Calculated properties

Within r²SCAN, sc As (remark: doubtful) is found to have an electronic density of states near the Fermi level (within about 0.2 eV) of 0.382 states/eV per atom.

GaIn3N4 in Pm-3m, cubic was studied in r²SCAN, where its incompressibility equals 195 GPa.